* IrNi3 (Imm2, no. 44): HSE06 (remark: doubtful: the cells may be in different spin or electronic states, so their differences needn't come from the stated change) magnetic moment 0.62 μB/atom
* Fe3Co3Ni2 (P2/c, no. 13), 2 + 2 superlattice: PBEsol magnetic moment 1.70 μB/atom
* FePtNiCu (I-4m2, no. 119): PBEsol magnetic moment 0.97 μB/atom
* ZrTiMn4 (F-43m, no. 216): PBEsol+SOC magnetic moment 0.40 μB/atom
* PdNi2 (P-3m1): AM05 magnetic moment 0.58 μB/atom
* PtCo4 (I4/m, no. 87): r2SCAN magnetic moment 1.56 μB/atom
* Ti2AgAu (Pmm2, no. 25), 1 + 1 superlattice: HISS magnetic moment 0.80 μB/atom
* NaTbSe2 (R-3m, no. 166): PBE0 magnetic moment 1.50 μB/atom
* Cr2Fe4CoRu (P-4m2, no. 115), 1 + 1 superlattice: PBEsol (remark: doubtful: the cells may be in different spin or electronic states, so their differences needn't come from the stated change) magnetic moment 0.18 μB/atom
* CoPd2InSb (P-6m2, no. 187): LDA (remark: doubtful) magnetic moment 0.02 μB/atom
* PrFeGe3 (I4mm): r2SCAN magnetic moment 0.53 μB/atom
* V2FeRu (Pmmm, no. 47), 3 + 3 superlattice: PBEsol magnetic moment 0.28 μB/atom